Eliashberg theory (on r2SCAN's linear response, with PBEsol's spin-orbit correction) run on HfVMo in Imma, #74, spin-orbit: if heavy finished: ξ_clean = 180 nm, r2SCAN pairing gap variation over the Fermi surface, with spin-orbit correction if any = 52 %, product λ⟨ω²⟩ of EPC constant and mean square phonon frequency in r2SCAN, with any SOC correction = 232 meV²
Eliashberg theory (on r2SCAN's linear response, with PBEsol's spin-orbit correction) run on HfTi₂Nb₄Mo in R3m, #160 finished: ξ_clean = 8 nm, product λ⟨ω²⟩ of EPC constant and mean square phonon frequency in r2SCAN, with any SOC correction = 362 meV², logarithmic average phonon frequency ω_log in r2SCAN, including any spin-orbit correction = 13.6 meV